Computed values

Q: What does r²SCAN give for orthorhombic Co5B16 (cobalt boride) [Pmma]?
A: The magnetic moment is 0.00 μB/atom.

Q: What does r²SCAN give for ErMnCo [Imma] (remark: 4f moments left out)?
A: The magnetic moment is 1.32 μB/atom.